At the r2SCAN+rVV10 with HSE06 band edges level, cubic GaSb (110)/orthorhombic SrTa2O6 (001) shows a valence-band edge of GaSb above that of SrTa2O6 of 4.25 eV and a conduction-band edge of GaSb above that of SrTa2O6 of 0.0626 eV.
According to r2SCAN+rVV10 with HSE06 band edges, a hexagonal Zn (0001)/hexagonal BN (0001) stack (remark: this method failed a lab check: a barrier's change between two metals on one substrate) has a φBn of 2.55 eV and a φBp of 2.97 eV.
At the r2SCAN+rVV10 level, orthorhombic BiGaO3 (001) on top of monoclinic La2Si2O7 (011) shows an ideal work of separation (W_sep) of 0.769 J m-2, a minimum atom–atom distance between film and substrate of 2.31 Å and an interface dipole potential step ΔV of 0.348 eV.
At the r2SCAN with HSE06 band edges level, Rh2Si/BAs (110) (remark: this method failed a lab check: a barrier's change between two contacts on one III–V crystal; this method failed a lab check: a barrier's change between two nitrides or other such compounds on Si or Ge) shows a φBn of 1.39 eV and a φBp of 0.368 eV.
According to HSE06 with r2SCAN's spin-orbit shift, MoTe2 on HfSeS has a calculated band gap Eg of HfSeS of 1.41 eV and a calculated band gap Eg of MoTe2 of 1.37 eV.
At the r2SCAN+rVV10 level, W (110) (Im-3m) on top of orthorhombic Bi2S3 (100) shows a minimum atom–atom distance between film and substrate of 2.36 Å and an interface dipole potential step ΔV of -0.177 eV.
According to r2SCAN+rVV10, Ir (111)/Si-terminated La2SiO5 (010) (X1 oxyorthosilicate type) (remark: this method failed a lab check: a work of adhesion's change between two substrates) has a separation work of 1.10 J m-2, an adhesion work (no more than twice the surface energy of the metal) of 1.10 J m-2 and a wetting angle of 128 °.
At the r2SCAN+rVV10 level, P63/mmc VP(10-10) on Pm-3m K3AuO(110) (remark: this method failed a lab check: work of separation) shows an ideal work of separation (W_sep) of 0.454 J m-2.
According to r2SCAN+rVV10, Cmc21 HfGeTe4(010) on I-42d CuInS2(110) has an ideal work of separation (W_sep) of 0.339 J m-2, a minimum atom–atom distance between film and substrate of 3.01 Å and an interface dipole potential step ΔV of -0.545 eV.
According to r2SCAN+rVV10 with HSE06 band edges, Fm-3m BaO(100) on Fm-3m RbF(100) has a valence-band edge of BaO above that of RbF of 3.85 eV and a conduction-band edge of BaO above that of RbF of -0.669 eV.
According to r2SCAN+rVV10, Fd-3m YPt2(110) on Cmc21 Zn2PN3(100) has a minimum atom–atom distance between film and substrate of 2.31 Å and an interface dipole potential step ΔV of -0.922 eV.
According to DFT (r2SCAN), SrAu2Zn3 (P6/mmm, no. 191) has an elastic shear modulus of 29 GPa and a Young's modulus of 79 GPa.
At the r2SCAN+rVV10 with HSE06 band edges level, orthorhombic RuGa2 (111)/orthorhombic K2S3 (110) shows a valence-band edge of RuGa2 above that of K2S3 of 1.25 eV and a conduction-band edge of RuGa2 above that of K2S3 of -0.529 eV.
At the hybrid DFT (HSE06) level, Mg3Ga2Se6 (R3, no. 146) shows a HSE06 minimum same-k energy spacing from the lowest conduction band to the next near the conduction band minimum (up to 5 eV) of 1.47 eV.
According to r2SCAN+rVV10, cubic Au (100) on top of orthorhombic Y3GaO6 (110) has a minimum atom–atom distance between film and substrate of 2.32 Å and an interface dipole potential step ΔV of 1.36 eV.
At the r2SCAN+rVV10 level, cubic Cu3Au (100) on top of cubic TiC (100) shows an ideal work of separation (W_sep) of 2.85 J m-2, a minimum atom–atom distance between film and substrate of 1.94 Å and a contact potential difference (CPD) of -0.167 eV.
According to r2SCAN+rVV10, Fm-3m Na2Se(110) on Pnma CaH2(100) has an ideal work of separation (W_sep) of 0.630 J m-2, a minimum atom–atom distance between film and substrate of 2.14 Å and an interface dipole potential step ΔV of -0.902 eV.
At the r2SCAN+rVV10 level, Pcca BiGaO3(100) on R-3c AlF3(01-12) shows an ideal work of separation (W_sep) of 1.28 J m-2, a minimum atom–atom distance between film and substrate of 1.80 Å and an interface dipole potential step ΔV of -3.44 eV.
At the r2SCAN+rVV10 with HSE06 band edges level, a CdCl2/HfSe3 heterobilayer shows a conduction-band edge of CdCl2 above that of HfSe3 of 1.08 eV.
At the HSE06 + SOC level, the AlAs/Ge interface, coherently strained to (110)-oriented GaAs0.5P0.5 (remark: this method failed a lab check: barrier for electrons) shows a conduction-band edge of Ge above that of AlAs of 0.132 eV. As measured, the interface of Ge with AlAs has a conduction band offset of 0.67 eV (in size, average, amorphous or crystalline Ge on AlAs and AlAs on Ge(100), photoemission).
According to a dielectric-dependent hybrid + SOC, LaAl0.5Y0.5O3/SrZrO3 on KTa0.25Nb0.75O3(001) (remark: this method failed a lab check: barrier for electrons) has a conduction-band edge of SrZrO3 above that of LaAl0.5Y0.5O3 of -1.26 eV.
According to dielectric-dependent PBE0, the a-La2Si2O7/GaN heterojunction (remark: a learned potential made the glass) has a calculated energy gap of the insulator of 6.75 eV.
According to r2SCAN+rVV10, V6AlGe (Pm-3, no. 200) has a volume of 13 Å3/atom.
According to r2SCAN+rVV10 with HSE06 band edges, a cubic NiAl (111)/cubic K2Pt (111) stack (remark: this method failed a lab check: a barrier's change between two metals on one substrate) has a φBn of 0.000637 eV and a φBp of 1.82 eV.